Simulation summary

Task: estimate the PBEsol on HSE06 geometries result for a substitutional Mn impurity at the Hf site in monoclinic hafnia (charge +1, spin 2, about C1 symmetry, nucleus: Hf with 7 O at 2.04 to 2.22 Å, 3.1 Å from the atom with the most spin) (remark: hardly checked against measurements for such a metal; the ground state is unsure; the isotropic part lacks core polarization).
Answer: A_iso(¹⁷⁷Hf) 7.21 MHz and ¹⁷⁷Hf anisotropic hyperfine parameter b (A∥ = a + 2b) 0.50 MHz